Simulation summary

Formula	System	Functional	Remark	Mean In 3d core-level binding-energy shift over 16 sites (relative to the In mean in the defect-free film) [eV]	ΔBE(In 3d) relative to the In mean in the defect-free film (min of 16 sites) [eV]	ΔBE(In 3d) relative to the In mean in the defect-free film (max of 16 sites) [eV]	1σ spread of the In 3d core-level binding-energy shift over 16 sites [eV]	Average In 3d binding energy shift of the 10 In atoms coordinated by 5 O, with respect to the In average in the defect-free film [eV]	Average In 3d binding energy shift of the 6 In atoms coordinated by 6 O, with respect to the In average in the defect-free film [eV]
amorphous InGaZnO4 quenched at 270 K/ps	random atom, without defects	LAK ΔSCF on r2SCAN geometries	not checked against measurements; a learned potential made the glass	0.09	-0.27	0.55	0.24	0.18	-0.07